DFT results

Task: estimate the GGA-PBEsol result for MgSnSTe [P4/mmm] (at a pressure of 2 GPa).
Answer: volume 24.4 Å³/atom

Q: What does GGA-PBEsol give for Na₂AlH₅ [P4/mmm]?
A: The mean electron effective mass is 0.43 m_e.